Q: What does DFT-r2SCAN give for an O atom (bonded to 2 Ga and 2 Zn; 3.20 Å from the defect) at an O vacancy holding one H (charge +1; as H on metal; the missing O was bonded to 1 Ga and 3 Zn; nearest metals Ga at 1.8 Å, Zn at 2.1 Å, Zn at 2.3 Å, Zn at 2.8 Å and Zn at 2.9 Å) in InGaZnO4 (amorphous, quench rate = 270 K/ps) (remark: such values missed their lab check; a learned potential made the glass)?
A: The quadrupole coupling C_Q of ¹⁷O is -2.56 MHz and the field-gradient asymmetry η is 0.33.